Simulation summary

ωB97M-V//ωB97X-D3(BJ) predicts that the gas-phase dissociation MgCl(SH) → MgCl + SH (remark: not checked against measurements) has a bond dissociation energy at 0 K of 3.60 eV.
RPBE//rev-vdW-DF2 predicts that adsorbed Cl atoms on the Si-terminated RhSi(011) facet, MnP prototype, axis order b < a < c (supercell area of 1.58 nm²) (remark: not checked against measurements; the surface itself rearranges; at best metastable in rev-vdW-DF2; may be far too high, as forms that rebuild the surface were set aside) has an adsorbate formation energy averaged over the layer, 10.7 nm⁻², with the chemical potential set by Cl₂(g) of -1.16 eV and an adsorbate formation energy averaged over the layer, 11.4 nm⁻², with the chemical potential set by Cl₂(g) of -0.94 eV.
HSE predicts that the (V_Ga–Al_Ga) defect complex in gallium nitride (GaN) (charge -1, spin 1, about C1 symmetry, nucleus: Al with 4 N at 1.80 to 1.92 Å, part of the defect, 3.87 Å from the atom with the most spin) (remark: the isotropic part lacks core polarization) has an isotropic component of the aluminum-27 hyperfine interaction of -1.67 MHz and a ²⁷Al dipolar hyperfine coupling b (A_∥ = a_iso + 2b) of 0.20 MHz.
HSE06 on r²SCAN+rVV10 geometries predicts that wurtzite GaN with La on 16.7% of the cation sites ((0001) film at +1% biaxial strain, one quasi-random Ga40La8N48 cell) (remark: this method missed its lab check) has a calculated band gap (counting any defect levels) of 2.51 eV.